Computed values

According to r2SCAN+rVV10, InSbTe3 (P21/m, no. 11) has a ρ of 6.39 g cm⁻³, an energy of cohesion of 2.85 eV atom⁻¹ and an electronic density of states at the Fermi level N(E_F) of 0.042 per eV per atom.
According to r²SCAN, Sr2SeO5 (C2/m, no. 12) (NSP calculation) has an atomic volume of 13 A^3/atom.